Mg2ZnN2 (I4/mmm), Gd on Zn's site by r2SCAN with HSE06 band edges (remark: 4f levels left out) -> transition level above valence band (+1/0) 1.29 eV, transition level below conduction band (+1/0) 0.04 eV
α-Ga4GeO8, Sb dopant on a Ge site by DD-RSH-CAM (remark: further charges may be stable) -> transition level above valence band (+1/-1) 5.53 eV, transition level below conduction band (+1/-1) 0.43 eV
amorphous W0.25O0.75, Mn dopant on a W site, average over sites by DFT-HSE06 (remark: this method failed its lab check; a learned potential made the glass) -> transition level above valence band (-3/-4) 3.13 eV, transition level below conduction band (-3/-4) 0.64 eV
Al2Ge2O7 (C2/c), Mg dopant on an Al site by r2SCAN with HSE06 band edges -> transition level above valence band (+3/+2) 0.41 eV
MgZn2O3 (Imm2), Zn vacancy by DFT-HSE06 (remark: further charges may be stable) -> transition level above valence band (+2/0) 0.59 eV, transition level below conduction band (+2/0) 2.61 eV
monoclinic AlNbO4 (C2/m), interstitial Nb by r2SCAN with HSE06 band edges -> transition level above valence band (+5/+4) 2.10 eV, transition level below conduction band (+5/+4) 3.02 eV, transition level above valence band (+4/+3) 2.51 eV, transition level below conduction band (+4/+3) 2.61 eV, transition level above valence band (+3/+2) 3.56 eV, transition level below conduction band (+3/+2) 1.55 eV
amorphous Ta0.2857O0.7143, Ag dopant on a Ta site, average over sites by DFT-r2SCAN (remark: the same calculation in HSE06 failed its lab check; a learned potential made the glass) -> transition level above valence band (-1/-2) 1.05 eV, transition level above valence band (-2/-3) 1.46 eV, transition level above valence band (-3/-4) 1.87 eV, transition level above valence band (-1/-3) 1.25 eV, transition level above valence band (-2/-4) 1.67 eV, transition level above valence band (-1/-4) 1.46 eV
lithium metahafnate (C2/c), Al dopant on a Hf site by r2SCAN with HSE06 band edges -> transition level above valence band (0/-1) 1.45 eV, transition level below conduction band (0/-1) 4.57 eV
Ca4GeN4 (P21/c), native N interstitial by r2SCAN with HSE06 band edges (remark: further charges may be stable) -> transition level above valence band (+3/+2) 0.03 eV, transition level below conduction band (+3/+2) 2.43 eV, transition level above valence band (+2/+1) 0.51 eV
zinc-blende indium(III) arsenide, In vacancy by DFT-HSE06 -> transition level above valence band (+3/+1) 0.16 eV, transition level below conduction band (+3/+1) 0.27 eV, transition level above valence band (+1/0) 0.43 eV, transition level below conduction band (+1/0) 0.00 eV
luzonite AsCu3S4, S on the As site by DFT-HSE06 (remark: further charges may be stable) -> transition level above valence band (0/-1) 0.51 eV, transition level below conduction band (0/-1) 0.21 eV
alpha-germanium monotelluride (R3m), B dopant on a Ge site by DD-RSH-CAM -> transition level above valence band (+1/0) 0.35 eV, transition level below conduction band (+1/0) 0.21 eV, transition level above valence band (0/-1) 0.53 eV, transition level below conduction band (0/-1) 0.03 eV
Cu2HfTe3 (C2/m), H at an interstitial site by DFT-HSE06 -> transition level above valence band (0/-1) 0.02 eV, transition level below conduction band (0/-1) 0.53 eV
BeZnSn2As4 (I-4), Sb on Sn's site, site 2d at 0 0.5 0.75 by DFT-HSE06 -> transition level above valence band (+1/0) 1.02 eV, transition level below conduction band (+1/0) 0.13 eV
AgBiP2Se6 (R-3), H at an interstitial site by DFT-HSE06 -> transition level above valence band (+1/-1) 0.96 eV, transition level below conduction band (+1/-1) 1.09 eV
double perovskite Ba2O6SbY, Sb vacancy by r2SCAN with HSE06 band edges -> transition level above valence band (+3/+2) 1.28 eV, transition level below conduction band (+3/+2) 4.44 eV